Computed values

r²SCAN+U gives CaIn2CrF6 (Pmmn) a formation energy per atom of -2.75 eV atom⁻¹.
r²SCAN predicts that Pb2SnF8 (C2/m) has a formation energy per atom of -2.66 eV atom⁻¹.
r²SCAN predicts that Ag6Au2Se3S (C2) has a V_zz(S) of 2.61 ×10²¹ V/m², an EFG asymmetry parameter η at the S site of 0.07, an absolute value of eQV_zz/h at the sulfur nucleus of 4.37 MHz and a highest nuclear quadrupole resonance frequency of sulfur of 2.19 MHz.
r²SCAN gives Sr2AgGe (P21/m) a V_zz(Ag) of 15.8 ×10²¹ V/m², an EFG asymmetry parameter η at the Ag site of 0.83, a V_zz(Ge) of 4.37 ×10²¹ V/m², an EFG asymmetry parameter η at the Ge site of 0.79, an absolute value of eQV_zz/h at the germanium nucleus of 20.7 MHz and a highest nuclear quadrupole resonance frequency of germanium of 3.27 MHz.
r²SCAN gives La4Cu3MoO12 (P21/m) a shortest Cu–O distance of 1.82 Å, a shortest Mo–O distance of 1.82 Å and a shortest La–O distance of 2.40 Å.
r²SCAN predicts that K3LiCd2F9 (P-3m1) has a V_zz(Li) of -0.01 ×10²¹ V/m², a V_zz(Cd) of 0.32 ×10²¹ V/m² and an EFG asymmetry parameter η at the Cd site of 0.00.
r²SCAN+rVV10 gives Rb3Tl2InI6 (C2/m) a V_zz(Tl) of 1.02 ×10²¹ V/m², an EFG asymmetry parameter η at the Tl site of 0.03, a V_zz(In) of 0.39 ×10²¹ V/m², an EFG asymmetry parameter η at the In site of 0.05, an absolute value of eQV_zz/h at the indium nucleus of 7.21 MHz and a highest nuclear quadrupole resonance frequency of indium of 1.20 MHz.
r²SCAN gives Cs3NaZn2H8 (P-3m1) a V_zz(Na) of 0.107 ×10²¹ V/m², an EFG asymmetry parameter η at the Na site of 0.00, an absolute value of eQV_zz/h at the sodium nucleus of 0.270 MHz, a highest nuclear quadrupole resonance frequency of sodium of 0.135 MHz, a V_zz(Zn) of -2.85 ×10²¹ V/m² and an EFG asymmetry parameter η at the Zn site of 0.00.
r²SCAN+rVV10 gives C20H14ClFeNO2 (P-1) a mean Bader atomic volume of nitrogen of 11.9 Å^3, a mean Bader atomic volume of hydrogen of 6.2 Å^3, a mean Bader atomic volume of iron of 10.4 Å^3, a mean Bader atomic volume of carbon of 9.9 Å^3, a mean Bader atomic volume of oxygen of 18.2 Å^3 and a mean Bader atomic volume of chlorine of 32.7 Å^3.
r²SCAN predicts that Ca2Ni4PdAs3 (P-4m2) has a rigidity modulus of 35.0 GPa, a modulus of elasticity of 95.4 GPa, a Poisson's ratio of 0.36, a calculated density of 6.68 g/cc, an incompressibility K of 115 GPa and a universal anisotropic index of 0.53.
r²SCAN+rVV10 gives TlTbIn2Cl6 (R3) an electron effective mass for density of states calculations of 3.8 mₑ, an effective conduction band density of states (300 K) of 1.8e+20 cm⁻³, a splitting between the lowest and second-lowest conduction bands of 0.44 eV, a valence-band hole effective mass of 2.9 mₑ, a DOS effective mass m*_DOS (holes) of 2.7 mₑ and a N_v at 300 K of 1.1e+20 cm⁻³.
r²SCAN+rVV10 gives Rb3GaS3 (C2/m) a mean Bader atomic volume of rubidium of 29.3 Å^3, a mean Bader atomic volume of gallium of 13.0 Å^3 and a mean Bader atomic volume of sulfur of 37.6 Å^3.
r²SCAN predicts that La2MgPd5 (I4mm) has an absolute value of eQV_zz/h at the magnesium nucleus of 9.25 MHz and a highest nuclear quadrupole resonance frequency of magnesium of 2.78 MHz.
r²SCAN predicts that Y2AgAl (P4/mmm) has a density of states at the Fermi level of 0.77 per eV per atom.
r²SCAN gives LaYAu2Ga2 (P-3m1) a Bader partial charge averaged over La sites of 1.63 e, a Bader partial charge averaged over Y sites of 1.76 e, a Bader partial charge averaged over Au sites of -1.50 e and a Bader partial charge averaged over Ga sites of -0.20 e.
r²SCAN+rVV10 predicts that YPSe2S2 (P-1) has a V_zz(Y) of 3.03 ×10²¹ V/m², an EFG asymmetry parameter η at the Y site of 0.93, a V_zz(P) of -1.75 ×10²¹ V/m² and an EFG asymmetry parameter η at the P site of 0.39.